First-principles data

formula; symmetry; case; experimental value; functional; remark; CBM effective mass [m_0]
Cu2HfSe3; C2/m, monoclinic; -; -; DFT (r2SCAN); -; 0.83
In2Ga2GeO8; C2/m; -3% biaxial strain in the (001) plane, other dimensions held; -; PBEsol+D3; -; 0.26
NiTa2Cl12; P-1; -; -; DFT (r2SCAN); doubtful; 3.96
delafossite copper indium oxide; -; [1-100]–[11-20] shear strain: +4.5%; -; hybrid DFT (HSE06); -; 0.46
RbZn2I5; C2, monoclinic; -; -; SOGGA; -; 0.30
Sr2TeCl2; R-3m, rhombohedral; -; -; r2SCAN+D3(BJ); -; 0.58
GeSiO4; Fdd2, orthorhombic; -1.5% axial strain in the [001] direction; -; GLLB-SC; -; 0.56
InAlP2; P-4m2; at 2 GPa; -; DFT (r2SCAN); -; 0.34
CsB3S5; P1, triclinic; -; -; DFT (r2SCAN); -; 1.09
KClF6; R-3m, rhombohedral; +1.6% (11-20) biaxial strain, out-of-plane dimension fixed; -; SCAN; doubtful; 2.07
Li2Al2GeO6; C2/m, monoclinic; -; -; DFT (PBEsol); -; 0.52
silicon(IV) oxide (SiO2); P2_12_12_1, orthorhombic; biaxially strained by -1% in the (001) plane; SiO2 (amorphous): electron mass = 0.5 m_e (film, tunnelling effective mass, thermally grown thin oxide, Fowler-Nordheim tunnelling); DFT (PBEsol); -; 0.53
Pb3Ti2SnO9; Cm; -; -; DFT (PBEsol); -; 1.34
BiTaO4; I41/amd; -; -; MS0; -; 0.52
AsOF; Cc, monoclinic; biaxially strained by +1% in the (100) plane; -; DFT (r2SCAN); -; 0.88
lithium gallium nitride (Li3GaN2); Ia-3, cubic; biaxially strained by -3% in the (110) plane; -; SG4; -; 0.38
C10H6Te2; P-1, triclinic; -; -; HSE06+D3; -; 1.75
Cu2Al2SSe3; P1; -; -; DFT (PBEsol); -; 0.14
C12H32N2Se9; C2, monoclinic; -; -; DFT (LDA); -; 4.39
C4HN5; P2_1/c, monoclinic; -; -; HISS; -; 2.14
AuBGeS4; I-4, tetragonal; -; -; DFT (PBEsol); -; 0.27
B1 rubidium fluoride; -; -1% axial strain in the [001] direction; -; DFT (PBEsol); -; 0.46
lanthanum stannate (La2Sn2O7); Fd-3m, cubic; -3% axial strain in the [001] direction; -; WC; -; 0.32
BiInF6; P3, trigonal; -; -; DFT (r2SCAN); -; 0.86
BaSrCu2S2F2; P4mm; -; -; vdW-DF2; -; 0.33
Ga5Al2N7; Imm2, orthorhombic; ordered, space group Imm2, 29% unlike pairs; -; DFT (PBEsol); -; 0.20
SnC; P63mc; -; -; optB88-vdW; -; 0.10
C4H8N2O4; C2/m; +2.4% shear strain between [100] and [010]; -; rVV10; doubtful; 1.82
CaCdPH; P6_3mc, hexagonal; -; -; DFT (r2SCAN); -; 0.46
In3AlP3As; P3m1, trigonal; biaxially strained by -1.5% in the (0001) plane; -; hybrid DFT (HSE06); -; 0.11
Cs2PbZn2S4; C2/m, monoclinic; -; -; DFT (r2SCAN); -; 0.50
Be2Cd2Se3Te; C2; -; -; GLLB-SC; -; 0.18